Computed values

* Mg4P6Sb12S (space group I-43m, cubic): PBEsol atomic volume 32 Å³/atom
* W3Te4 (space group P63/m), +1.5% uniaxial strain along [1-100]: SOGGA atomic volume 23 Å³/atom